Calculated properties

Compound  Symmetry  System  Method  Remark  Result
monoclinic Cd3PI3  Pm  As on the P site, substitution level 1/4  r2SCAN+D3(BJ)  doubtful: it includes the strain energy of another functional's geometry  substitution energy 0.00 eV
triclinic In4Ca9N  P-1  neutral vacancy on the Ca sublattice (13-fold site), 28-atom host supercell, chemical potentials taken from the elemental phases  GGA-PBEsol  -  defect formation energy 1.66 eV
Cr2Nb2C3Si  P3m1  -  PET-OMat-S (machine-learned potential)  -  isotropic shear modulus μ (Hill approximation) 111.3 GPa; VRH Young's modulus 283.7 GPa; elastic stiffness coefficient c11 338.6 GPa; elastic stiffness coefficient c12 127.2 GPa; elastic stiffness coefficient c13 156.3 GPa; elastic stiffness coefficient c33 328.2 GPa
Hf2TaSnS8  P3m1  neutral S vacancy (site 7 of 8), 48-atom cell, from the pure elements  HSE06+D3(BJ)  doubtful: it includes the strain energy of another functional's geometry  defect formation energy 4.82 eV
tetragonal Co3ZrSc2  P4/mmm  (110)-oriented surface, film 8.8 angstroms in thickness  GGA-PBEsol  -  magnetization M 0.00 μB/atom
tetragonal Mo3TaTi2  P4mm  (110)-oriented surface, film 8.9 angstroms in thickness  HSE  doubtful: it includes the strain energy of another functional's geometry  surface energy σ 2.42 J/m2
Mg4Pd9AuP4  Cmmm  middle pair  HSEsol  -  DOS within ~0.4 eV of EF 0.183 states/eV per atom
hexagonal RuLa  P63/mmc  neutral C interstitial, 32-atom host supercell, chemical potentials taken from the elemental phases  MACE-MPA-0 (machine-learned potential)  -  defect formation energy 0.45 eV
orthorhombic Al6Ru  Cmcm  Ge on the Ru site, substitution level 1/4  GGA-PBEsol  -  substitution energy 3.79 eV
trigonal NiCo2VSi5  P3m1  (11-20)-oriented surface, film 5.6 angstroms in thickness  BEEF-vdW  doubtful: the cells may differ in a second way, such as a distortion that only some of them made, so their differences needn't come from the stated change  DOS within ~0.2 eV of EF 0.663 states/eV per atom
orthorhombic NiCdF4  Cmmm  -  LDA+U  -  max. atomic spin moment ms 1.757 μ_B
rhombohedral NbKO3  -  Pb on the Nb site, substitution level 1/7  r²SCAN  -  calculated largest Eg near the Fermi energy 2.765 eV; calculated HOMO-LUMO gap 0.000 eV
InAl3As4  Pmm2  Hg substituting for Al (site 2 of 2), 1 in 12  r²SCAN  -  unit cell dimension a 4.102 Å; b-axis lattice constant 8.190 Å; length of lattice vector c 5.818 Å; mean distance between the dopant and its 4 nearest neighbours 2.617 Å; per-atom volume change ΔV/V0 1.247 %
tetragonal Rh4MnHf5  P4/mmm  (101)-oriented surface, film 9.4 angstroms in thickness  HSE  doubtful: it includes the strain energy of another functional's geometry  surface energy σ 2.50 J/m2
trigonal AlCo2Si2  P-3m1  Be on the Si site, 16.7% Be-doped  HSE03  -  DOS within ~0.4 eV of EF 0.395 states/eV per atom
monoclinic SnCdO3  P21/m  (010)-oriented surface, film 6.5 angstroms in thickness  r²SCAN  -  electron affinity (EA) 5.02 eV
monoclinic Al6PAs3Sb2  Pm  neutral vacancy on the As sublattice (site 2 of 3), 24-atom host supercell, chemical potentials taken from the elemental phases  r²SCAN  -  defect formation energy 3.96 eV
CaFe2SiP  I4mm  -  PET-OMat-S (machine-learned potential)  -  lowest optical phonon frequency at Γ (imaginary shown as negative) 199.5 cm-1
IrNiSi  P4/nmm  neutral Ir vacancy, 24-atom cell, from the pure elements  GGA-PBEsol  -  defect formation energy 0.57 eV
Sb4Te2Se  C2/m  neutral Sb vacancy (site 4 of 4), 42-atom cell, from the pure elements  N12  doubtful: it includes the strain energy of another functional's geometry  defect formation energy 1.47 eV
cubic Zn4Pd4Ba3  I-43m  (001)-oriented surface, film 7.9 angstroms in thickness  HSE  -  DOS within ~0.2 eV of EF 0.383 states/eV per atom
Y5Sn3  P63/mcm  -  rev-vdW-DF2  -  DOS within ~0.4 eV of EF 0.690 states/eV per atom
orthorhombic AuLaSTe  Pbcm  neutral native Te interstitial, 32-atom host supercell, chemical potentials taken from the elemental phases  PET-OMat-S (machine-learned potential)  -  defect formation energy 2.33 eV
β-MoZnO4  -  Cu on the Zn site, substitution level 1/4  LDA  -  net μ_spin per cell 1 μ_B; max. atomic spin moment ms 0.609 μ_B
Cd2SnBr6  C2/m  sheet, 1 layer  SOGGA  -  calculated VBM–CBM gap 2.57 eV
tetragonal Nb2TiGe2  P4/mbm  -  MS-PBEl  -  DOS within ~0.4 eV of EF 0.390 states/eV per atom
alpha-Mg2C3  -  (001)-oriented surface, film 7.4 angstroms in thickness  GGA-PBEsol  -  surface energy σ 1.09 J/m2
In3GaTe4  R-3m  (11-20) surface, 10.7 Å film  LDA  doubtful: it includes the strain energy of another functional's geometry  surface energy σ 0.53 J/m2
tetragonal Al4Ga3Ba2Ge  P-4m2  neutral vacancy on the Ga sublattice (4-fold site), 40-atom supercell  r²SCAN  -  mean outward displacement of first-shell atoms from the defect site 0.021 Å; greatest distance moved by any host atom 0.073 Å
tetragonal Cu4I3Cl  P-42m  -1% biaxial strain in the (001) plane, indexed on the ordered cell  GGA-PBEsol  -  unit cell dimension a 5.733 Å
monoclinic Sn2Ge2Si3  Cm  B on the Si site (site 4 of 6), substitution level 1/18  GGA-PBEsol  doubtful: it relaxed to a cell whose proportions differ from the given one's by over 8%  substitution energy 1.14 eV
tetragonal Ge3Si2  I41/amd  neutral native Ge interstitial, 30-atom supercell  r²SCAN  -  greatest distance moved by any host atom 1.427 Å